Calculated properties

Within DFT-LDA, the (10-10) face of h-magnesium oxide (slab thickness = 12.1 Å) (remark: doubtful: it includes the strain energy of another functional's geometry) is found to have a surface energy of 1.34 J/m². Experiment gives MgO (phase not stated) a surface energy of 1.2 J/m² (single crystal, 77 K, approximate mean effective surface energy to initiate cleavage, pre-cracked and tested at -196 C, double-cantilever beam cleavage).

Within TPSS, a neutral Bi-on-Se antisite defect in a sheet of Bi2Te2Se (supercell size: 35 atoms) is found to have a calculated widest gap near the Fermi level of 0.542 eV and a calculated gap between filled and empty levels of 0.000 eV.

Within GGA-PBE, Al4As2PSb [Pm, No. 6] is found to have a bulk modulus of 65 GPa.

Within DFT-LDA, Zr2Co6Cu6P7 [Pm, No. 6] is found to have a density of states within about 0.4 eV of the Fermi level of 0.580 states/eV per atom, a spin polarisation near the Fermi level of -0.88 % and a largest spin moment on one atom of 0.321 μB.

An ultrathin sheet of Mo2S3Se [Pm, No. 6] (2-layer) was studied in HSE06@PBE, where its calculated smallest direct gap equals 1.803 eV.

Within GGA-PBE, the (100) surface of rutile CrO2 [P42/mnm] (4.4 Å film) is found to have a work function of 5.64 eV.

Within PBE+D3(BJ), Hf2TiS6 [C2/m, No. 12] is found to have a hole mass (harmonic mean over directions) of 0.546 m_e.

zincblende aluminum arsenide was studied in MACE-MPA-0 (machine-learned potential), where its shear modulus (Hill average) equals 35.29 GPa, its Young's modulus (Hill average) equals 93.08 GPa, its elastic constant C11 equals 114.8 GPa, its elastic constant C12 equals 71.03 GPa and its elastic constant C44 equals 48.63 GPa. In experiments on it, the shear modulus is 42.4 GPa, the Young's modulus is 116 GPa, the C11 is 119 GPa (zincblende, 298 K), the C12 is 57.5 GPa (zincblende) and the C44 is 59 GPa.

The neutral Co vacancy in CoNiSi4 [P4/mmm, No. 123] (vs. pure elements, 24 atoms/cell) was studied in optB86b-vdW (remark: doubtful: it includes the strain energy of another functional's geometry), where its formation energy equals 2.94 eV.

The (100) face of Ni3Sn [Pmmn, No. 59] (slab thickness = 8.5 Å) was studied in GGA-PBE, where its mean distance to the nearest neighbour equals 2.557 Å, its distance between the film's outermost nuclei equals 6.745 Å and its shortest distance between two atoms equals 2.524 Å.

Within rev-vdW-DF2, InBTeF4 [F-43m, No. 216] is found to have a density of states within about 0.4 eV of the Fermi level of 0.180 states/eV per atom.

The (11-20) face of BaAgBi [P63/mmc, No. 194] (slab thickness = 9.8 Å) was studied in r²SCAN+D3(BJ), where its electron affinity equals 3.03 eV.

An ultrathin sheet of molysite (ferric chloride) (3-layer) was studied in rVV10 (remark: not the ground state), where its mean distance to the nearest neighbour equals 2.407 Å, its height between the outermost atoms equals 14.28 Å and its mean spacing of the layers equals 5.753 Å.

Within GGA-PBEsol, the neutral Si vacancy (next to 1 Ge, 4 Si and 5 W) in W4Ge3Si5 [Amm2, No. 38] (supercell size: 24 atoms) is found to have a density of states within about 0.4 eV of the Fermi level of 0.330 states/eV per atom.

The (11-20) face of SnSi2Ge3 [P3m1, No. 156] (6.1 Å layer with hydrogen surface passivation) was studied in GGA-PBE, where its electron affinity equals 3.22 eV.

Within GGA-PBEsol, an ultrathin sheet of CdMnBr3Cl is found to have a largest spin moment on one atom of 4.411 μB and an energy of mixing from CdMnCl4 and CdMnBr4 as such sheets of 1.037 meV/atom.

Within GGA-PBE, the (010) face of CaCdZn [Ima2, No. 46] (slab thickness = 12.0 Å) is found to have a density of states within about 0.2 eV of the Fermi level of 0.567 states/eV per atom.

Within optB86b-vdW, Mo-site Ta (site 4 of 4) in TiMo2SiC4 [P3m1, No. 156] (x_Ta = 25%) is found to have a density of states within about 0.4 eV of the Fermi level of 0.491 states/eV per atom.

The (100) surface of ZrTiGeSi3 [C2] (8.7 Å film) was studied in GGA-PBEsol, where its work function equals 4.05 eV.

In3AlGa2N6 [Cm, No. 8] was studied in GGA-PBE, where its hole mass (harmonic mean over directions) equals 0.247 m_e and its energy of mixing from InGaN2 and InAlN2 in the Cm structure equals -1.350 meV/atom.

A neutral Al-on-Pt antisite defect in Pt2Al3 [P-3m1, No. 164] (supercell of 30 atoms, under aluminum-rich conditions) was studied in GGA-PBEsol, where its formation energy equals 0.32 eV.

Within PET-OMat-S (machine-learned potential), Ni2HgPb [P-6m2, No. 187] is found to have a bulk modulus of 93 GPa.

The (100) face of t-zirconia (slab thickness = 7.2 Å) was studied in GGA-PBEsol, where its surface energy equals 1.11 J/m². Experimentally, ZrO2 (tetragonal, P42/nmc) has a mean surface energy of 0.9 J/m² (powder, nanostructure, surface enthalpy, nanocrystalline, area from XRD crystallite size, oxide melt solution calorimetry).

TiS [P-6m2] was studied in optB88-vdW (remark: doubtful: it includes the strain energy of another functional's geometry), where its formation energy equals -1.69 eV per atom. Experimentally, TiS (P63/mmc) has a formation enthalpy of -65 kcal/mol (298 K).

An ultrathin sheet of 2H ε-gallium selenide (3-layer) was studied in PBE+D3(BJ), where its electron affinity equals 4.04 eV. In experiments on GaSe (phase not stated), the electron affinity is 3.35 eV.

The (11-20) face of silicon carbide (SiC) [P-6m2, No. 187] (slab thickness = 9.3 Å) was studied in HSE03, where its ionization energy equals 5.36 eV. As measured, SiC (cubic, F-43m) has an ionisation energy of 7 eV (photoemission threshold).

The (0001) face of indium (In) [P63/mmc, No. 194] (slab thickness = 8.1 Å) was studied in PBEsol+SOC, where its work function equals 4.01 eV. In the lab, In (I4/mmm) shows a work function of 4.1 eV (approximate).

Within WC, the (001) face of fcc copper (slab thickness = 8.9 Å) is found to have a density of states within about 0.2 eV of the Fermi level of 0.321 states/eV per atom.

Within DFT-LDA, the (010) face of titanium monosilicide (TiSi) [Cmmm, No. 65] (slab thickness = 10.2 Å) is found to have a work function of 3.94 eV.

Within GGA-PBE, SnGeSeTe [R3m, No. 160] is found to have a shear modulus (Hill average) of 21.64 GPa, a Young's modulus (Hill average) of 53.23 GPa, an elastic constant C11 of 79.84 GPa, an elastic constant C12 of 19.80 GPa and an elastic constant C13 of 20.24 GPa.

Within PET-OMat-S+D3(BJ) (machine-learned potential), a neutral P-on-Ga antisite in AlGa3P4 [P-43m] (32-atom cell, from the pure elements) is found to have a formation energy of 2.54 eV.

SnPbGe2Se4 [Pm, No. 6] (ε_biaxial = +2.25%, strain plane (001) in the ordered-cell basis) was studied in WC, where its calculated widest gap near the Fermi level equals 0.670 eV and its calculated gap between filled and empty levels equals 0.670 eV.